First-principles data

DFT-PBEsol gives a neutral zirconium interstitial in triclinic NaCuZr2F11 (space group P-1) (supercell size: 30 atoms, reference: pure elements) a defect formation energy of -3.60 eV.